compound & space group & method & electron DOS effective mass [m0] & effective density of states at the conduction band edge at room temperature [cm⁻³] & E$_{CB2}$ − E$_{CB1}$ [eV] & hole effective mass m$_{p}$* [m0] & hole DOS effective mass [m0] & effective valence band density of states (300 K) [cm⁻³] \\
\hline
CaSn5Te6 & C2/m & r2SCAN+rVV10 & 0.25 & 3.2e+18 & 0.14 & 0.11 & 0.12 & 1e+18 \\